Computed values

orthorhombic caesium triborate (CsB₃O₅) (space group No. 19), gap: HSE06, wavelength: 589, thickness: 500
functional: an independent-particle absorption spectrum (r2SCAN, shifted to HSE06's gap)
computed optical absorption edge minus bandgap: 0.60 eV
refractive index n (λ = 589 nm): 1.58
birefringence (λ = 589 nm): 0.039
experiment: size of the birefringence = 0.0587 (single crystal, at 1064 nm)

orthorhombic CrSeCl (space group No. 51)
functional: r2SCAN+rVV10
VB1–VB2 splitting at the VBM: 0.74 eV
closest approach in energy of the next band to the lowest conduction band in the vicinity of the CBM: 0.49 eV
minimum VB1–VB2 splitting over states near the VBM: 0.60 eV

rhombohedral LuTiN₂ (space group No. 166)
functional: PBEsol, Reuss's bound at 300 K
PBEsol Reuss bulk modulus K_R at 300 K: 228 GPa

rhombohedral Rh₄As₃Te₅ (space group No. 146)
functional: r2SCAN
average volume per atom: 21 Å³/atom

trigonal Ar₂Hg (space group No. 164)
functional: r2SCAN+rVV10
net magnetic moment μ: 0.0 μB/atom

Hf2Cu (space group I4/mcm)
functional: PBEsol
Allen–Dynes logarithmic average frequency: 7.8 meV
London penetration depth λ_L in the clean limit: 82 nm
clean-limit coherence length: 17 nm
superconducting gap anisotropy on the Fermi surface: 33 %
electron–phonon coupling constant times mean square phonon energy: 140 meV²

TlPb2Ta3O10 (space group Cmcm)
functional: r2SCAN
formation energy per atom: -2.5 eV/atom

TaNbS4 (space group P2/m)
functional: optB86b-vdW
mass per unit volume: 5.81 g cm⁻³
energy above the lowest-energy combination of other phases: 24 meV per atom
density of states at the Fermi energy: 0.54 per eV per atom